We ran HSE06 ΔSCF on a Si atom (bonded to 3 Si at 2.32 to 2.36 Å and 1 Ge at 2.39 Å; 3.8 Å from the defect's centre; 7.8 Å into the Si0.75Ge0.25 from the interface) at a Ge vacancy (charge -1; spin moment 1 μB; 7.7 Å into the Si0.75Ge0.25 from the interface) in a stack of SiO2/strained-Si0.75Ge0.25(001) (in-plane lattice constant of Si) (remark: atoms' shifts narrowly missed their lab check; one small model of the interface; the alloy is an ordered stand-in; the mean of any spin-split line; the frozen core made Si's shifts 12% too large in test molecules) and found that its ΔBE(Si 2p) vs. the interior average of defect-free Si0.75Ge0.25 is -0.59 eV.

We ran PBEsol ΔSCF on HSE06 geometries on a Si atom (bonded to 3 O at 1.59 to 1.85 Å and 1 Ga at 2.51 Å; 1.8 Å from the defect's centre; 0.9 Å into the amorphous SiO2 from the interface) at an N vacancy (charge +1; 0.6 Å into the GaN from the interface) in a stack of SiO2 layer on the (1-100) surface of GaN (remark: atoms' shifts narrowly missed their lab check; one small model of the interface; atoms move off their sites; the frozen core made Si's shifts 12% too large in test molecules) and found that its Si 2p core-level shift relative to the same atom in the defect-free structure is 0.77 eV, its Si 2p binding-energy shift excluding final-state screening, vs. the same atom with no defect is 1.33 eV and its Si 2p ΔBE, final-state part (with defect minus without, same atom) is -0.56 eV.